DFT results

| compound | space group | system | theory | remark | result | experiment |
|---|---|---|---|---|---|---|
| Sc3RuGa3Ge2 | P-62m, no. 189 | - | DFT-PBEsol | - | formation energy per atom -0.75 eV atom⁻¹ | - |
| TiWNiSi3 | Amm2, no. 38 | - | DFT (LDA) | - | N(E) within ~0.2 eV of EF 0.517 states/eV per atom | - |
| MgSnBr6 | P312 | - | DFT-PBEsol | - | lowest zone-centre optic mode frequency (negative when imaginary) 51.41 1/cm | - |
| Hf3TiRu2 | Amm2, no. 38 | - | PBEsol+DMFT | - | highest long-lived on-site d-electron moment in the paramagnetic (PM) phase 0.137 Bohr magnetons; largest instantaneous d-shell moment m_inst 1.591 Bohr magnetons; quasiparticle mass renormalization 1.072 | - |
| La2Ni4AlSi3 | P-4m2, no. 115 | - | DFT-r2SCAN | - | N(E) within ~0.2 eV of EF 0.676 states/eV per atom | - |
| LaMnSiN | P4/nmm | - | PET-OMat-S (machine-learned potential) | without LO-TO splitting | maximum zone-center phonon frequency (no LO-TO splitting) 672 1/cm | - |
| S | P3_221, no. 154 | (11-20) in-plane biaxial strain of +4.5% | MACE-MPA-0+D3(BJ) (machine-learned potential) | - | strain energy Es 14.88 meV/atom; average in-plane normal stress (+ tensile, − compressive) 1.935 GPa | - |
| CuSO4 | I-4, no. 82 | lattice fixed to that of AgSO4 | DFT-HSE06 | - | max. atomic spin moment ms 0.791 Bohr magnetons | unstrained CuSO4 (Pnma): ordered moment = 0.83 μB (for Cu, 4.2 K) |
| Ge3Te4 | R-3m, no. 166 | - | r2SCAN+rVV10 | - | formation energy per atom -0.03 eV atom⁻¹ | - |
| ZrNi2Cd5 | I4/mmm | on the lattice of ZrNi2Al5 | DFT-r2SCAN | - | average nearest-neighbor distance ⟨dNN⟩ 2.587 angstrom; mean first-shell distance at the Cd site 2.787 angstrom | - |
| Sr2Pd3AgBi4 | P-4m2, no. 115 | - | DFT-r2SCAN | - | formation energy per atom -0.57 eV atom⁻¹ | - |
| Zr | Fm-3m, no. 225 | - | DFT-PBEsol | - | mass density 6.804 g/cm3; average nearest-neighbor distance ⟨dNN⟩ 3.158 angstrom; unit-cell edge length a 4.466 angstrom | Zr (P63/mmc): density = 6.5 g/cm³ (343 K) |
| C4H10F4SiS2 | P2_1/c, no. 14 | lattice fixed to that of C4H10F4GeS2 | SCAN0 | - | calculated min. direct gap 7.709 eV | - |
| MnP-type MoAs | - | - | DFT-HSE06 | - | cell volume per atom 15.9 Å³ per atom | - |
| Y3Ga2Al2N7 | R3m, no. 160 | - | DFT-HSE06 | - | formation energy per atom -0.97 eV atom⁻¹ | - |
| CaMgTeSO8 | P3m1, no. 156 | - | DFT-PBEsol | - | cell volume per atom 14.0 Å³ per atom | - |
| Fe2Pt3Pd7 | C2/m | - | SevenNet-l3i5 (machine-learned potential) | - | formation energy per atom -0.09 eV atom⁻¹ | - |
| SrCaY4O8 | F-43m, no. 216 | (001) in-plane biaxial strain of -0.8% | DFT-r2SCAN | - | strain energy Es 0.968 meV/atom; average in-plane normal stress (+ tensile, − compressive) -1.079 GPa | - |
| beta-FeSi2 | - | biaxially strained by -3% in the (010) plane, cell otherwise fixed | DSH | - | calculated min. direct gap 1.676 eV | unstrained FeSi2 (β, Cmce): smallest direct gap = 0.85 eV (298 K, optical measurements) |
| Ba3SrGe2O8 | Amm2, no. 38 | - | LAK | doubtful: it includes the strain energy of another functional's geometry | formation energy per atom -2.60 eV atom⁻¹ | - |
| BaSr2CaS4 | Cmmm, no. 65 | (001) in-plane biaxial strain of -2% | PET-OMat-S (machine-learned potential) | - | cell volume per atom 27.3 Å³ per atom | - |
| SrLi2Pd | Cmcm, no. 63 | lattice fixed to that of SrMg2Pd | DFT-HSE06 | - | N(E) within ~0.2 eV of EF 0.344 states/eV per atom | - |
| mitrofanovite Pt3Te4 | R-3m, no. 166 | - | rVV10 | - | formation energy per atom -0.33 eV atom⁻¹ | - |
| Au4InSn2Sb | I4/mmm, no. 139 | - | WC | - | N(E) within ~0.2 eV of EF 0.422 states/eV per atom | - |
| NiAgCu6 | P2/m, no. 10 | - | r2SCAN+rVV10 | - | calculated bandgap energy 0.00 eV | - |
| WCo2 | C2/m, no. 12 | - | rMS-RPBEl | - | N(E) within ~0.2 eV of EF 1.029 states/eV per atom | - |
| CsKCa2Bi2 | P4mm, no. 99 | - | DFT-PBEsol | doubtful | hole effective mass (harmonic mean over directions) 2.777 m0 | - |
| Ti6RuRh | I4/mmm, no. 139 | - | DFT-PBEsol | without LO-TO splitting | maximum zone-center phonon frequency (no LO-TO splitting) 286 1/cm | - |
| NbW4Mo2 | Cm, no. 8 | - | LAK | - | calculated bandgap energy 0.00 eV | - |
| Heusler MnCo2Ge | - | (001) in-plane biaxial strain of -0.8% | PET-OMat-S (machine-learned potential) | - | cell volume per atom 11.7 Å³ per atom | - |
| Ba5SrTi4O14 | Amm2 | +0.5% uniaxial strain along [001] | CHGNet 0.3.0 (machine-learned potential) | - | cell volume per atom 14.6 Å³ per atom | - |
| cubic ScB12 | - | under 6 GPa pressure | DFT-HSE06 | - | N(E) within ~0.4 eV of EF 0.065 states/eV per atom | - |